## BaVO2(PO4) (space group P2_1/c), free carriers (electrons)
r2SCAN with spin–orbit coupling results
remark: The electrons are so heavy that they may hop rather than move in bands, which the calculation assumes
thermoelectric power (TEP) at 900 K with doping of 1e+18 per cubic centimetre: -782 μV K⁻¹
thermoelectric power (TEP) at 900 K with doping of 1e+19 per cubic centimetre: -584 μV K⁻¹
thermoelectric power (TEP) at 900 K with doping of 1e+20 per cubic centimetre: -385 μV K⁻¹
thermoelectric power (TEP) at 900 K with doping of 1e+21 per cubic centimetre: -181 μV K⁻¹

## CaB2C2 (space group I4/mcm)
r2SCAN meta-GGA results
static dielectric constant: 18.8

## HgPdP2O7 (space group C2/c)
r2SCAN meta-GGA results
mean onsite force constant of the mercury atoms: 187 N/m
mean onsite force constant of the palladium atoms: 341 N/m
mean onsite force constant of the phosphorus atoms: 965 N/m
mean onsite force constant of the oxygen atoms: 361 N/m

## MgHgSi2As4 (space group I-4)
r2SCAN with spin–orbit coupling results
remark: The undoped crystal's own electrons and holes change the coefficient by 10 μV/K or more up to 10¹⁸ per cm³ at 900 K, and the second set's often at heavier doping and lower temperature too. Those values hang on the gap, and on giving electrons and holes the same relaxation time. r2SCAN usually makes a gap too narrow. HSE06 gives these bands a gap of 1.46 eV
intrinsic Seebeck coefficient at 600 K: -624 μV K⁻¹
intrinsic Seebeck coefficient at 900 K: -447 μV K⁻¹

## AgHg2BS4 (space group Pmn21)
HSE06 with spin–orbit coupling results
intrinsic Seebeck coefficient along the a axis at 900 K: -738 μV K⁻¹
b-axis Seebeck coefficient α_b (undoped, T = 900 K): -660 μV K⁻¹
undoped thermopower at 900 K with ∇T along c: -761 μV K⁻¹

## TiNbP (space group Pnma)
r2SCAN meta-GGA results
electrical resistivity at 300 K: 35.0 uOhm cm

## Ba3ZrTi2O9 (space group P-3m1), free carriers (electrons)
HSE06 with spin–orbit coupling results
(PF/τ)_max (300 K): 23 ×10¹⁰ W/(m K² s)
(PF/τ)_max (600 K): 64 ×10¹⁰ W/(m K² s)
(PF/τ)_max (900 K): 97 ×10¹⁰ W/(m K² s)

## SrCaSi2P4 (space group I-4)
r2SCAN meta-GGA results
ε_inf: 8.59
ε_ion: 9.50
refractive index n: 2.93
birefringence: 0.180
R (below E_g): 0.241
electronic polarizability: 30.6 Å³ per formula unit

## In2RhS4 (space group Imma), absolute temperature 300 K
r2SCAN meta-GGA results
frequency at 50% cumulative lattice thermal conductivity: 36 cm⁻¹
frequency at 90% cumulative lattice thermal conductivity: 125 cm⁻¹

## YZnSbO (space group P4/nmm)
r2SCAN meta-GGA results
rms displacement of O along c at 298 K: 0.100 Å
298 K rms displacement ⟨u_⊥c²⟩^(1/2) of oxygen atoms: 0.082 Å

## K2PtAs2 (space group Cmcm)
r2SCAN with spin–orbit coupling results
remark: The undoped crystal's own electrons and holes change the coefficient by 10 μV/K or more up to 10¹⁸ per cm³ at 300 K, up to 10²⁰ at 600 K and up to 10²⁰ at 900 K, and the second set's often at heavier doping and lower temperature too. Those values hang on the gap, and on giving electrons and holes the same relaxation time. r2SCAN usually makes a gap too narrow. HSE06 gives these bands a gap of 0.86 eV
undoped conductivity σ along lattice vector a divided by scattering time τ at room temperature: 0.026 ×10¹⁸ per Ω m s
undoped conductivity σ along lattice vector a divided by scattering time τ at 600 K: 1.6 ×10¹⁸ per Ω m s
undoped conductivity σ along lattice vector a divided by scattering time τ at 900 K: 6.7 ×10¹⁸ per Ω m s
σ_bb/τ at zero doping and T = 300 K: 0.0016 ×10¹⁸ per Ω m s
σ_bb/τ at zero doping and T = 600 K: 0.059 ×10¹⁸ per Ω m s
σ_bb/τ at zero doping and T = 900 K: 0.21 ×10¹⁸ per Ω m s

## Ba2CaGa2P4 (space group C2/m)
r2SCAN with spin–orbit coupling results
remark: The undoped crystal's own electrons and holes change the coefficient by 10 μV/K or more up to 10¹⁹ per cm³ at 600 K and up to 10²⁰ at 900 K, and the second set's often at heavier doping and lower temperature too. Those values, of which some even have their sign reversed, hang on the gap, and on giving electrons and holes the same relaxation time. r2SCAN usually makes a gap too narrow. HSE06 gives these bands a gap of 0.86 eV
intrinsic Seebeck coefficient along the least conductive principal axis at room temperature: -209 μV K⁻¹
intrinsic Seebeck coefficient along the least conductive principal axis at 600 K: -132 μV K⁻¹
intrinsic Seebeck coefficient along the least conductive principal axis at 900 K: -84 μV K⁻¹

## Bi3Se4Br (space group C2/m), absolute temperature 300 K
r2SCAN+rVV10 results
median speed of the phonons responsible for heat conduction along the easiest heat-flow direction: 0.95 km s⁻¹
median heat-carrier lifetime in the most thermally conductive direction: 7.2 ps

## MnP-type PtGe (space group Pnma), at 300 K
r2SCAN meta-GGA results
median phonon MFP for thermal transport: 17 nm
thermal-conductivity-weighted median phonon group velocity: 1.7 km s⁻¹
median lifetime of heat-carrying phonons: 9.2 ps

## Yb4OCl6 (space group P63mc)
r2SCAN meta-GGA results
√⟨u²⟩ per Cartesian component for Yb at 0 K: 0.040 Å
√⟨u²⟩ per Cartesian component for O at 0 K: 0.056 Å
√⟨u²⟩ per Cartesian component for Cl at 0 K: 0.059 Å

## strontium pyrovanadate (Sr2V2O7) (space group C2/m)
r2SCAN meta-GGA results
energy above the ground-state hull: 26 meV atom⁻¹
crystal binding energy relative to isolated atoms: 5.99 eV atom⁻¹
ρ: 3.57 g/cm3